[PBEsol] SnGeSb₄Te₈, sheet (remark: doubtful): electron affinity = 5.0 eV